{"formula": "W3Ge2Si4", "sg": "#42", "case": "(010) slab, t_film = 6.9 Å", "xc": "PBE", "vacuum work function [eV]": 4.3}